Si2CN4 [Aea2], Sc substituting for C (Sc_C) by DD-RSH-CAM (remark: this method missed its lab check on levels) → zero-phonon line for hole capture in charge state -1 3.85 eV, structural relaxation energy after a defect of charge -1 captures a hole 1.70 eV, luminescence peak if a centre of charge -1 captures a hole radiatively 2.15 eV, emission FWHM at room temperature for hole capture in charge state -1 0.84 eV
indium aluminum phosphide InAlP2 [P-4m2], K substituting for Al (K_Al) by DD-RSH-CAM → ZPL (e⁻ capture at q = -1) 1.21 eV, relaxation energy for electron capture in charge state -1 0.27 eV, average phonon energy for electron capture in charge state -1 32 meV, S (Huang–Rhys, lower bound) for e⁻ capture at q = -1 8.5, classical electron capture barrier for charge state -1 0.82 eV, photoluminescence peak energy for radiative recombination of a conduction-band electron with the defect in charge state -1 0.94 eV
cubic La2O3 [Ia-3], Ti interstitial (Ti_i) by HSE (remark: a lower state may be missing; this method missed its lab check on levels) → zero-phonon line for hole capture in charge state +3 3.06 eV, structural relaxation energy after a defect of charge +3 captures a hole 1.27 eV, average vibrational quantum for hole capture by a center of charge +3 66 meV, lower-bound estimate of the Huang–Rhys parameter S for hole trapping in charge state +3 19.3, classical barrier for nonradiative hole capture in charge state +3 0.64 eV, luminescence peak if a centre of charge +3 captures a hole radiatively 1.80 eV
sphalerite ZnSe, Ba substituting for Zn (Ba_Zn) by HSE (remark: a charge may not be stable) → ZPL (e⁻ capture at q = +1) 2.24 eV, relaxation energy for electron capture in charge state +1 0.61 eV, average phonon energy for electron capture in charge state +1 18 meV, classical electron capture barrier for charge state +1 1.08 eV, photoluminescence peak energy for radiative recombination of a conduction-band electron with the defect in charge state +1 1.63 eV, full width at half maximum of the emission band at room temperature for electron capture at charge +1 0.43 eV
MgAl2O4 spinel [Fd-3m], interstitial Mn by r2SCAN with HSE06 band edges (remark: a lower state may be missing; an unsure finite-size correction) → ZPL (e⁻ capture at q = +3) 4.90 eV, relaxation energy for electron capture in charge state +3 1.84 eV, average phonon energy for electron capture in charge state +3 74 meV, classical electron capture barrier for charge state +3 1.28 eV, full width at half maximum of the emission band at room temperature for electron capture at charge +3 0.92 eV
InAl7N8 [Cm], interstitial Pd, an ordered alloy by r2SCAN with HSE06 band edges (remark: a lower state may be missing) → ZPL (e⁻ capture at q = +1) 2.86 eV, relaxation energy for electron capture in charge state +1 0.84 eV, average phonon energy for electron capture in charge state +1 60 meV, classical electron capture barrier for charge state +1 1.22 eV, full width at half maximum of the emission band at room temperature for electron capture at charge +1 0.58 eV
Al4Sb3As [P-43m], Fe substituting for Al (Fe_Al), an ordered alloy by HSE (remark: this method missed its lab check on levels) → ZPL (e⁻ capture at q = 0) 1.05 eV, relaxation energy for electron capture in charge state 0 0.09 eV, photoluminescence peak energy for radiative recombination of a conduction-band electron with the defect in charge state 0 0.96 eV, full width at half maximum of the emission band at room temperature for electron capture at charge 0 0.16 eV
alpha-TeO2 [P41212], Ba on Te's site by r2SCAN with HSE06 band edges → ZPL (e⁻ capture at q = 0) 2.58 eV, relaxation energy for electron capture in charge state 0 1.42 eV, average phonon energy for electron capture in charge state 0 60 meV, S (Huang–Rhys, lower bound) for e⁻ capture at q = 0 23.5, classical electron capture barrier for charge state 0 0.24 eV, full width at half maximum of the emission band at room temperature for electron capture at charge 0 0.76 eV
lead zirconium titanium oxide Pb2ZrTiO6 [R3m], Ag interstitial (Ag_i) by HSE (remark: a lower state may be missing; this method missed its lab check on levels) → ZPL (e⁻ capture at q = +2) 2.88 eV, relaxation energy for electron capture in charge state +2 1.06 eV, average phonon energy for electron capture in charge state +2 60 meV, S (Huang–Rhys, lower bound) for e⁻ capture at q = +2 17.7, classical electron capture barrier for charge state +2 0.78 eV, photoluminescence peak energy for radiative recombination of a conduction-band electron with the defect in charge state +2 1.82 eV
AlSb [F-43m], Se on Sb's site by HSE (remark: this method missed its lab check on levels) → zero-phonon line for hole capture in charge state 0 1.56 eV, structural relaxation energy after a defect of charge 0 captures a hole 0.10 eV, luminescence peak if a centre of charge 0 captures a hole radiatively 1.46 eV, emission FWHM at room temperature for hole capture in charge state 0 0.17 eV
B-Nb2O5, Ni interstitial (Ni_i) by DD-RSH-CAM (remark: a lower state may be missing; this method missed its lab check on levels) → ZPL (e⁻ capture at q = +3) 3.77 eV, relaxation energy for electron capture in charge state +3 0.94 eV, average phonon energy for electron capture in charge state +3 80 meV, S (Huang–Rhys, lower bound) for e⁻ capture at q = +3 11.8, classical electron capture barrier for charge state +3 2.12 eV, photoluminescence peak energy for radiative recombination of a conduction-band electron with the defect in charge state +3 2.83 eV
MgZn3Se4 [P-43m], Si on Se's site, an ordered alloy by HSE → zero-phonon line for hole capture in charge state -1 1.48 eV, structural relaxation energy after a defect of charge -1 captures a hole 0.57 eV, average vibrational quantum for hole capture by a center of charge -1 23 meV, classical barrier for nonradiative hole capture in charge state -1 0.36 eV, luminescence peak if a centre of charge -1 captures a hole radiatively 0.91 eV, emission FWHM at room temperature for hole capture in charge state -1 0.42 eV
magnesium zinc selenide MgZn7Se8 [F-43m], Mo substituting for Zn (Mo_Zn), an ordered alloy, on the 4b site with 4 Se neighbours at a mean 2.47 Å by DD-RSH-CAM → zero-phonon line for hole capture in charge state 0 1.75 eV, structural relaxation energy after a defect of charge 0 captures a hole 0.36 eV, average vibrational quantum for hole capture by a center of charge 0 23 meV, lower-bound estimate of the Huang–Rhys parameter S for hole trapping in charge state 0 15.4, classical barrier for nonradiative hole capture in charge state 0 1.36 eV, luminescence peak if a centre of charge 0 captures a hole radiatively 1.39 eV
Al2SbAs [P-4m2], F substituting for As (F_As), an ordered alloy by r2SCAN+rVV10 with HSE06 band edges → ZPL (e⁻ capture at q = +2) 0.80 eV, relaxation energy for electron capture in charge state +2 0.36 eV, classical electron capture barrier for charge state +2 0.13 eV
ordered AlSb$_{0.125}$As$_{0.875}$ [#216], bromine atom occupying an arsenic lattice site, site 24g of an ordered alloy, 4 Al neighbours, ⟨d⟩ = 2.47 Å by r2SCAN with HSE06 band edges → zero-phonon line for hole capture in charge state 0 0.89 eV
Al7BN8 [Cm], Cr substituting for Al (Cr_Al), an ordered alloy, on the 4b site with 4 N neighbours at a mean 1.90 Å by r2SCAN with HSE06 band edges (remark: this method missed its lab check on levels) → zero-phonon line for hole capture in charge state 0 2.80 eV, structural relaxation energy after a defect of charge 0 captures a hole 1.08 eV, average vibrational quantum for hole capture by a center of charge 0 67 meV, lower-bound estimate of the Huang–Rhys parameter S for hole trapping in charge state 0 16.2, classical barrier for nonradiative hole capture in charge state 0 0.68 eV, emission FWHM at room temperature for hole capture in charge state 0 0.68 eV